Calculations on SnGe6Si in I-4 (biaxial ε∥ = +2%, (001) plane) with SevenNet-0 (machine-learned potential) yield a lowest zone-centre optic mode frequency (negative when imaginary) of 62.49 cm-1.

Calculations on CaNiZnSi2 in I-4m2 with HSE12s yield a volume of 16.3 Å3/atom.